Q: What does ωB97M-V//PBE0-D3(BJ) give for the gas-phase reaction Ti(NMe2)3(OMe) → TiH(NMe2)3 + HCHO (remark: not checked against measurements)?
A: The ΔH(298 K) of reaction is 238.9 kJ/mol, the Δ_rG (298 K, 1 bar) is 200 kJ/mol, the Δ_rG (500 K, 1 bar) is 170 kJ/mol and the Δ_rG (700 K, 1 bar) is 139 kJ/mol.

Task: estimate the ωB97M-V//PBE0-D3(BJ) result for the gas-phase reaction Al(C2H5)2(CH3O) → Al(C2H5)(CH3O)(CH2) + CH3 (remark: not checked against measurements).
Answer: enthalpy change for the reaction at 298 K 345.9 kJ/mol

Task: estimate the ωB97M-V//ωB97X-D3(BJ) result for the gas-phase silylation MoO2Cl2 + SiH2Cl2 → MoO2(SiHCl2)Cl + HCl (remark: not checked against measurements; a species has a lower, rearranged form).
Answer: molar reaction enthalpy Δ_rH at T = 298 K 110.7 kJ/mol, ΔG of reaction at 100 °C and 1 bar 115.2 kJ/mol, ΔG of reaction at 200 °C and 1 bar 117.3 kJ/mol, ΔG of reaction at 300 °C and 1 bar 119.4 kJ/mol and ΔG of reaction at 400 °C and 1 bar 121.6 kJ/mol

Q: What does r2SCAN-D4//ωB97X-D3(BJ) give for the gas-phase oxidative addition WCp2 + HCl → WHCp2Cl (remark: the same calculation in ωB97M-V missed its lab check on transition metals' reaction enthalpies; strong spin-orbit coupling is left out)?
A: The molar reaction enthalpy Δ_rH at T = 298 K is -224.0 kJ/mol.